With WC, we obtain for a neutral missing silicon atom in HfPtSi (F-43m, no. 216) (24-atom supercell, elemental reference states) (remark: doubtful: it includes the strain energy of another functional's geometry) an energy of formation of 4.03 eV.
With SevenNet-0+D3(BJ) (machine-learned potential), we obtain for neutral antisite gallium on the sulfur sublattice in ordered GaSe0.75S0.25 (P3m1, no. 156) (-2.4% biaxial (0001) strain, 32-atom supercell, elemental reference states) an energy of formation of 2.01 eV.
Calculations on neutral antisite cadmium on the magnesium sublattice (site 2 of 2) in Mg4CdZnO6 (P-3m1, no. 164) (48-atom supercell, elemental reference states) with GGA-PBEsol yield an energy of formation of 4.12 eV.
With GGA-PBE, we obtain for neutral antisite gallium on the indium sublattice (site 3 of 3) in ordered In0.5Ga0.5P (P3m1, no. 156) (36-atom supercell, elemental reference states) an energy of formation of -0.46 eV.
With PET-MAD-S 1.6 (machine-learned potential), we obtain for neutral lithium at an interstitial site in 4H-germanium (P63/mmc, no. 194) (32-atom supercell, elemental reference states) an energy of formation of -0.23 eV.
Calculations on a neutral As vacancy (site 2 of 5) in In2Al4NAs5 (P3m1) (36-atom cell, from the pure elements) with GGA-PBEsol yield an energy of formation of 3.49 eV.
Calculations on a neutral missing boron atom (site 2 of 2) in LiB4Ge (Pmmm, no. 47) (24-atom supercell, elemental reference states) with LDA (remark: doubtful: it includes the strain energy of another functional's geometry) yield an energy of formation of 1.03 eV.
Calculations on neutral antisite aluminum on the gallium sublattice in ScGaAl2O6 (R3, no. 146) (40-atom supercell, elemental reference states) with PET-OMat-S (machine-learned potential) yield an energy of formation of -2.98 eV.
Calculations on neutral copper at an interstitial site in HfZrN2I2 (R3m, no. 160) (24-atom supercell, elemental reference states) with PBE+D3(BJ) (remark: doubtful) yield an energy of formation of 1.87 eV.
With PBE+D3(BJ), we obtain for a neutral missing arsenic atom (site 1 of 2) in Al4PAs2Sb (P3m1, no. 156) (32-atom supercell, elemental reference states) (remark: doubtful: it includes the strain energy of another functional's geometry) an energy of formation of 3.52 eV.
With GGA-PBEsol, we obtain for a neutral missing phosphorus atom (next to 3 Al and 1 In) in CuPt-ordered In0.5Al0.5P (28-atom supercell, elemental reference states) an energy of formation of 3.71 eV.
With r2SCAN+rVV10, we obtain for neutral boron at an interstitial site in ordered NbS0.5Se1.5 (P3m1, no. 156) (24-atom supercell, elemental reference states) (remark: doubtful: it includes the strain energy of another functional's geometry) an energy of formation of 0.45 eV.
Calculations on a neutral Sb vacancy (site 3 of 3) in a sheet of BiSb3Se4Te2 (20-atom cell, from the pure elements) with r²SCAN yield an energy of formation of 2.10 eV.
With LDA, we obtain for neutral antisite aluminum on the indium sublattice in ordered Al0.75In0.25Sb (P-43m, no. 215) (32-atom supercell, elemental reference states) (remark: doubtful) an energy of formation of -0.22 eV.
Calculations on a neutral missing gallium atom in Cu2GaAlO4 (P2/m, no. 10) (32-atom supercell, elemental reference states) with MACE-MPA-0+D3(BJ) (machine-learned potential) yield an energy of formation of 5.32 eV.
Calculations on the neutral cadmium self-interstitial in wurtzite cadmium(II) oxide (Cd-rich case, periodic cell with 36 atoms) with PET-OMat-S (machine-learned potential) yield an energy of formation of 1.75 eV.